Q: What does HSE06 give for a barium atom occupying a silicon site in a-SiO₂ (averaged over sites) (remark: this method failed its lab check; a learned potential made the glass; HSE06 spreads holes too much in silica)?
A: The acceptor ionization energy (0/1−) is 3.84 eV, the (0/1−) thermodynamic transition level below the conduction band edge is 3.65 eV, the (1−/2−) thermodynamic transition level above the valence band edge is 4.21 eV, the (1−/2−) thermodynamic transition level below the conduction band edge is 3.29 eV, the (0/2−) thermodynamic transition level above the valence band edge is 4.03 eV and the (0/2−) thermodynamic transition level below the conduction band edge is 3.47 eV.

Q: What does r2SCAN+rVV10 give for amorphous La-doped HfO₂ (5 cation % La) (remark: a learned potential made the glass)?
A: The Cahill-Pohl lower limit to the thermal conductivity at 300 K is 0.88 W/(m·K), the Cahill–Pohl κ_min in the high-temperature limit is 0.97 W/(m·K), the longitudinal sound velocity is 4.57 km/s and the transverse sound velocity v_t is 2.41 km/s.

Q: What does r2SCAN+rVV10 give for amorphous indium-tellurium (16 at.% In and 84 at.% Te) (remark: a learned potential made the glass)?
A: The density (d) is 5.740 g cm⁻³, the Young's modulus E is 20.366 GPa, the average coordination number Z is 2.760, the average bond distance is 2.866 Å and the E_form is -0.053 eV atom⁻¹.

Q: What does r2SCAN+rVV10 give for a-In₁₉.₆Si₁₁.₈Zn₇.₈O₆₀.₈ (remark: a learned potential made the glass)?
A: The Cahill-Pohl lower limit to the thermal conductivity at 300 K is 0.93 W/(m·K), the Cahill–Pohl κ_min in the high-temperature limit is 1.0 W/(m·K), the longitudinal sound velocity is 5.10 km/s and the transverse sound velocity v_t is 2.61 km/s.

Q: What does r²SCAN give for amorphous Fe64Ni18B10Ta8 (remark: a learned potential made the glass; this method failed its lab check)?
A: The lattice thermal conductivity at 300 K is 0.76 W/(m·K).

Q: What does HSE06 give for a missing oxygen atom in a-Si₄N₂O₅ (averaged over sites) (remark: this method failed its lab check in oxides; a learned potential made the glass; HSE06 spreads holes too much in silica)?
A: The defect U_eff, charge state +1 is -0.98 eV and the defect U_eff, charge state -1 is -1.23 eV.

Task: estimate the HSE06 result for an interstitial aluminum atom in a-La₂Si₂O₇ (averaged over sites) (remark: this method missed its lab check; a learned potential made the glass).
Answer: vertical level position in the gap measured from E_V, charge change +2 to +3 1.96 eV, vertical (Franck–Condon) +2 → +3 transition level below the CBM 3.93 eV, vertical level position in the gap measured from E_V, charge change +1 to +2 0.80 eV and vertical (Franck–Condon) +1 → +2 transition level below the CBM 5.03 eV

Q: What does r2SCAN+rVV10 give for amorphous silver-germanium-tellurium (6 at.% Ag, 20 at.% Ge and 74 at.% Te) (remark: a learned potential made the glass)?
A: The density (d) is 5.825 g cm⁻³, the Young's modulus E is 23.369 GPa, the average coordination number Z is 2.867, the average bond distance is 2.782 Å and the E_form is 0.075 eV atom⁻¹.

Q: What does r²SCAN give for cobalt-tungsten-boron metallic glass (66 at.% Co, 6 at.% W and 28 at.% B) (remark: a learned potential made the glass)?
A: The harmonic heat capacity at 100 K is 0.191 J/(g K), the harmonic heat capacity at 150 K is 0.277 J/(g K), the harmonic heat capacity at 200 K is 0.332 J/(g K), the harmonic heat capacity at 250 K is 0.369 J/(g K), the harmonic heat capacity at 300 K is 0.393 J/(g K) and the harmonic heat capacity at 400 K is 0.423 J/(g K).

Task: estimate the r²SCAN result for W on Al's site in amorphous LaAlO3 (mean over sites) (remark: the same calculation in HSE06 failed its lab check; a learned potential made the glass).
Answer: (3+/2+) thermodynamic transition level above the valence band edge 1.87 eV, (2+/1+) thermodynamic transition level above the valence band edge 2.47 eV, (1+/0) thermodynamic transition level above the valence band edge 2.76 eV, acceptor ionization energy (0/1−) 3.38 eV and (2+/0) thermodynamic transition level above the valence band edge 2.61 eV

Task: estimate the r²SCAN result for iron-cobalt-phosphorus metallic glass (72 at.% Fe, 18 at.% Co and 10 at.% P) (remark: a learned potential made the glass; some cells are partly ordered).
Answer: mass per unit volume 7.57 g cm⁻³

Task: estimate the r2SCAN+rVV10 result for amorphous Ti58Hf37Ge5 oxide (remark: a learned potential made the glass; this method failed its lab check; its conductivities tend to be low).
Answer: harmonic (Allen-Feldman) thermal conductivity at 100 K 0.417 W/(m·K), harmonic (Allen-Feldman) thermal conductivity at 150 K 0.610 W/(m·K), harmonic (Allen-Feldman) thermal conductivity at 200 K 0.757 W/(m·K), harmonic (Allen-Feldman) thermal conductivity at 250 K 0.865 W/(m·K), harmonic (Allen-Feldman) thermal conductivity at 400 K 1.05 W/(m·K) and harmonic (Allen-Feldman) thermal conductivity at 500 K 1.10 W/(m·K)